Simulation summary

Q: What does r²SCAN+rVV10 give for Pt_3 on ML 1T-SnS₂ (lowest-energy configuration found, surface reaction allowed) (remark: this method missed its lab check; it reacts with the surface, and a lower structure may well be missing)?
A: The E_b/n relative to isolated adatoms (positive = attractive) is 0.68 eV, the energy per atom above the bulk-metal reference is 0.46 eV and the cluster binding energy per atom with respect to atoms in vacuum (> 0 if bound) is 5.65 eV.

Task: estimate the RPBE result for Mn 2-atom cluster supported on TiN(111) with a complete NH layer occupying the next layer of N sites (lowest-energy geometry found, no chemical reaction with the support) (remark: the same calculation in r2SCAN+rVV10 missed its lab check; an idealized termination).
Answer: E_b/n relative to isolated adatoms (positive = attractive) 0.07 eV, energy required to detach a single atom from the cluster onto the bare surface as an isolated adatom 0.14 eV and cluster binding energy per atom with respect to atoms in vacuum (> 0 if bound) 1.61 eV

Q: What does GGA-PBEsol give for Mo_3 cluster on Si(110):H with each top-layer Si atom bonded to one H (lowest-energy configuration found, surface reaction allowed) (remark: the same calculation in r2SCAN+rVV10 missed its lab check; it reacts with the surface, and a lower structure may well be missing)?
A: The E_b/n relative to isolated adatoms (positive = attractive) is 0.42 eV, the energy per atom above the bulk-metal reference is 2.02 eV and the cluster binding energy per atom with respect to atoms in vacuum (> 0 if bound) is 5.09 eV.

Q: What does rev-vdW-DF2 give for a 4-atom Ru cluster on α-cristobalite SiO2(101) with 4.9 single silanols per nm² (lowest form found, unreacted with the surface) (remark: the same calculation in r2SCAN+rVV10 missed its lab check; may include a change of the surface itself; rests on an intact structure that is metastable against reacting with the surface)?
A: The E_b/n relative to isolated adatoms (positive = attractive) is 2.78 eV and the energy required to detach a single atom from the cluster onto the bare surface as an isolated adatom is 4.43 eV.

Q: What does r²SCAN+rVV10 give for a 3-atom W cluster on monolayer WS2 (lowest form found, unreacted with the surface) (remark: this method missed its lab check; rests on an intact structure that is metastable against reacting with the surface; the flat form isn't level)?
A: The E_b/n relative to isolated adatoms (positive = attractive) is 2.25 eV, the energy required to detach a single atom from the cluster onto the bare surface as an isolated adatom is 3.89 eV, the energy per atom above the bulk-metal reference is 4.68 eV and the cluster binding energy per atom with respect to atoms in vacuum (> 0 if bound) is 3.67 eV.

Q: What does r²SCAN+rVV10 give for a cluster of 3 Ta atoms on the clean W termination of WC(0001) (lowest-energy geometry found, no chemical reaction with the support) (remark: this method missed its lab check)?
A: The E_b/n relative to isolated adatoms (positive = attractive) is 0.54 eV, the energy required to detach a single atom from the cluster onto the bare surface as an isolated adatom is 1.10 eV, the energy per atom above the bulk-metal reference is 1.11 eV and the cluster binding energy per atom with respect to atoms in vacuum (> 0 if bound) is 7.20 eV.

Task: estimate the r²SCAN+rVV10 result for a 3-atom Cu cluster on bare TiC(100) (lowest form found, unreacted with the surface) (remark: this method missed its lab check).
Answer: E_b/n relative to isolated adatoms (positive = attractive) 0.60 eV, energy required to detach a single atom from the cluster onto the bare surface as an isolated adatom 1.04 eV, energy per atom above the bulk-metal reference 0.92 eV and cluster binding energy per atom with respect to atoms in vacuum (> 0 if bound) 3.22 eV

Task: estimate the r²SCAN+rVV10 result for Ti ad-cluster of 3 atoms on Mo(110) (lowest-energy geometry found, no chemical reaction with the support) (remark: this method missed its lab check).
Answer: E_b/n relative to isolated adatoms (positive = attractive) 0.18 eV, energy required to detach a single atom from the cluster onto the bare surface as an isolated adatom 0.42 eV, energy per atom above the bulk-metal reference -0.15 eV and cluster binding energy per atom with respect to atoms in vacuum (> 0 if bound) 5.03 eV

Task: estimate the RPBE result for Pt_6 on β-Mo₂N-structured tetragonal W₂N(001), bare surface (lowest-energy geometry found, no chemical reaction with the support) (remark: the same calculation in r2SCAN+rVV10 missed its lab check; rests on an intact structure that is metastable against reacting with the surface; a cluster reacted with the surface in this method; the surface is metastable, as it has a lower form).
Answer: E_b/n relative to isolated adatoms (positive = attractive) -0.14 eV, energy required to detach a single atom from the cluster onto the bare surface as an isolated adatom -0.01 eV, energy per atom above the bulk-metal reference -0.58 eV, cluster binding energy per atom with respect to atoms in vacuum (> 0 if bound) 5.41 eV and E_frag (3 + 3 atoms, fragments adsorbed) 1.28 eV

Task: estimate the GGA-PBEsol result for a supported Ir_3 cluster on bare AlN(101̄0) (lowest-energy geometry found, no chemical reaction with the support) (remark: the same calculation in r2SCAN+rVV10 missed its lab check).
Answer: E_b/n relative to isolated adatoms (positive = attractive) 1.47 eV, energy required to detach a single atom from the cluster onto the bare surface as an isolated adatom 2.42 eV, energy per atom above the bulk-metal reference 2.39 eV and cluster binding energy per atom with respect to atoms in vacuum (> 0 if bound) 5.99 eV

Task: estimate the r²SCAN+rVV10 result for the Ru_4 cluster on α-Al₂O₃(0001) hydroxylated with 15.3 bridging OH per nm² (lowest-energy geometry found, no chemical reaction with the support) (remark: this method missed its lab check; rests on an intact structure that is metastable against reacting with the surface).
Answer: E_b/n relative to isolated adatoms (positive = attractive) 2.13 eV and energy required to detach a single atom from the cluster onto the bare surface as an isolated adatom 3.03 eV

Task: estimate the RPBE result for adsorbed Ru cluster of size n = 5 on Ru(0001) (lowest-energy geometry found, no chemical reaction with the support) (remark: the same calculation in r2SCAN+rVV10 missed its lab check).
Answer: E_b/n relative to isolated adatoms (positive = attractive) 0.42 eV, energy per atom above the bulk-metal reference 0.78 eV, cluster binding energy per atom with respect to atoms in vacuum (> 0 if bound) 5.20 eV and E_frag (3 + 2 atoms, fragments adsorbed) 0.96 eV

Task: estimate the RPBE result for a 4-atom Ti cluster on bare ZrN(100) (lowest form found, unreacted with the surface) (remark: the same calculation in r2SCAN+rVV10 missed its lab check; its magnetic state differs between methods).
Answer: E_b/n relative to isolated adatoms (positive = attractive) 0.98 eV, energy required to detach a single atom from the cluster onto the bare surface as an isolated adatom 1.82 eV, energy per atom above the bulk-metal reference 0.97 eV, cluster binding energy per atom with respect to atoms in vacuum (> 0 if bound) 3.85 eV and E_frag (2 + 2 atoms, fragments adsorbed) 1.66 eV

Task: estimate the r²SCAN+rVV10 result for a supported W_5 cluster on bare MgO(100) (lowest-energy geometry found, no chemical reaction with the support) (remark: this method missed its lab check).
Answer: E_b/n relative to isolated adatoms (positive = attractive) 3.34 eV, energy required to detach a single atom from the cluster onto the bare surface as an isolated adatom 4.82 eV, energy per atom above the bulk-metal reference 3.64 eV, cluster binding energy per atom with respect to atoms in vacuum (> 0 if bound) 4.72 eV and E_frag (3 + 2 atoms, fragments adsorbed) 5.74 eV

Q: What does HSE06+D3(BJ)//r²SCAN+rVV10 give for an adsorbed iron cluster of 4 atoms on clean monoclinic HfO₂(1̄11) (lowest-energy geometry found, no chemical reaction with the support) (remark: the same calculation in r2SCAN+rVV10 missed its lab check; rests on an intact structure that is metastable against reacting with the surface; the program warned about an electronic state)?
A: The E_b/n relative to isolated adatoms (positive = attractive) is 0.53 eV.

Task: estimate the r²SCAN+rVV10 result for Ag4 cluster adsorbed on graphene (lowest-energy geometry found, no chemical reaction with the support) (remark: this method missed its lab check).
Answer: E_b/n relative to isolated adatoms (positive = attractive) 1.20 eV, energy required to detach a single atom from the cluster onto the bare surface as an isolated adatom 1.75 eV, energy per atom above the bulk-metal reference 1.70 eV, cluster binding energy per atom with respect to atoms in vacuum (> 0 if bound) 1.47 eV and E_frag (2 + 2 atoms, fragments adsorbed) 1.23 eV

Task: estimate the r²SCAN+rVV10 result for a supported W_3 cluster on bare GaN(101̄0) (lowest-energy geometry found, no chemical reaction with the support) (remark: this method missed its lab check).
Answer: E_b/n relative to isolated adatoms (positive = attractive) 1.01 eV, energy per atom above the bulk-metal reference 3.15 eV and cluster binding energy per atom with respect to atoms in vacuum (> 0 if bound) 5.20 eV

Task: estimate the RPBE result for Ni ad-cluster of 4 atoms on Cu(111) (lowest-energy geometry found, no chemical reaction with the support) (remark: the same calculation in r2SCAN+rVV10 missed its lab check).
Answer: E_b/n relative to isolated adatoms (positive = attractive) 0.56 eV, energy required to detach a single atom from the cluster onto the bare surface as an isolated adatom 0.74 eV, energy per atom above the bulk-metal reference 0.99 eV, cluster binding energy per atom with respect to atoms in vacuum (> 0 if bound) 3.14 eV and E_frag (2 + 2 atoms, fragments adsorbed) 1.17 eV

Task: estimate the rev-vdW-DF2 result for 3-atom Al nanocluster on ML h-BN (lowest-energy geometry found, no chemical reaction with the support) (remark: the same calculation in r2SCAN+rVV10 missed its lab check).
Answer: E_b/n relative to isolated adatoms (positive = attractive) 1.08 eV, energy required to detach a single atom from the cluster onto the bare surface as an isolated adatom 1.81 eV, energy per atom above the bulk-metal reference 1.95 eV and cluster binding energy per atom with respect to atoms in vacuum (> 0 if bound) 1.40 eV

Task: estimate the r²SCAN+rVV10 result for a supported Rh_2 cluster on bare NiAl(110) (lowest-energy geometry found, no chemical reaction with the support) (remark: this method missed its lab check).
Answer: E_b/n relative to isolated adatoms (positive = attractive) 0.17 eV, energy required to detach a single atom from the cluster onto the bare surface as an isolated adatom 0.35 eV, energy per atom above the bulk-metal reference 1.01 eV and cluster binding energy per atom with respect to atoms in vacuum (> 0 if bound) 4.78 eV

Q: What does r²SCAN+rVV10 give for Rh_3 on a bare (110)-oriented rutile TiO₂ substrate (lowest-energy geometry found, no chemical reaction with the support) (remark: this method missed its lab check; depends on the slab's thickness)?
A: The E_b/n relative to isolated adatoms (positive = attractive) is 0.82 eV, the energy required to detach a single atom from the cluster onto the bare surface as an isolated adatom is 1.20 eV, the energy per atom above the bulk-metal reference is 2.32 eV and the cluster binding energy per atom with respect to atoms in vacuum (> 0 if bound) is 3.47 eV.

Task: estimate the r²SCAN+rVV10 result for adsorbed W cluster of size n = 3 on an isolated MoS₂ monolayer with a 1/16 fraction of S vacancies in its top S plane (lowest-energy geometry found, no chemical reaction with the support) (remark: this method missed its lab check; each separated part has a vacancy of its own; rests on an intact structure that is metastable against reacting with the surface; the flat form isn't level).
Answer: E_b/n relative to isolated adatoms (positive = attractive) 0.36 eV and energy required to detach a single atom from the cluster onto the bare surface as an isolated adatom 0.68 eV

Q: What does RPBE give for a supported Ir_5 cluster on bare RuAl(110) (lowest-energy geometry found, no chemical reaction with the support) (remark: the same calculation in r2SCAN+rVV10 missed its lab check; a larger cell may hold a lower, longer shape)?
A: The E_b/n relative to isolated adatoms (positive = attractive) is 0.55 eV, the energy required to detach a single atom from the cluster onto the bare surface as an isolated adatom is 0.85 eV, the energy per atom above the bulk-metal reference is 0.67 eV, the cluster binding energy per atom with respect to atoms in vacuum (> 0 if bound) is 5.86 eV and the E_frag (3 + 2 atoms, fragments adsorbed) is 0.69 eV.

Q: What does GGA-PBEsol give for a 2-atom Pt cluster on monolayer WSe2 (lowest form found, unreacted with the surface) (remark: the same calculation in r2SCAN+rVV10 missed its lab check; the flat form isn't level)?
A: The E_b/n relative to isolated adatoms (positive = attractive) is 0.13 eV, the energy required to detach a single atom from the cluster onto the bare surface as an isolated adatom is 0.26 eV and the energy per atom above the bulk-metal reference is 3.11 eV.